First-principles data

MnCrSb2 (P-3m1, trigonal) by r²SCAN -> colour parameter L* 73, colour parameter a* -1, CIELAB b* 0.00, chroma (C*ab) 1
Y3La3Ca (P-1, triclinic) by r²SCAN -> heat of formation 0.0 eV atom⁻¹
C10H6OS2 (P212121, orthorhombic) by r2SCAN + spin-orbit coupling -> r2SCAN band gap with spin-orbit coupling 2.61 eV
RhFe2Mn (I-4m2, tetragonal) by r²SCAN -> colour parameter L* 81, colour parameter a* 2, CIELAB b* -2, chroma (C*ab) 3